DFT results

We ran r2SCAN+rVV10 on a surface Ge atom (bonded to Si and 2 Ge, and to Mo of the adsorbate; 0.5 Å below the adsorbate-free surface's top heavy atom) beside intact adsorbed MoO2Cl2 on bare Si0.5Ge0.5(100), with buckled dimers (p(2×2)) (coverage 0.82 per nm²) (remark: one random arrangement of the alloy; at best metastable, as a reacted form is lower) and found that its Ge–Si bond length is 2.40 Å, its minimum bond distance r_min(Ge–Ge) is 2.46 Å, its largest bond length d(Ge–Ge) is 2.48 Å and its surface–adsorbate Ge–Mo bond length is 2.73 Å.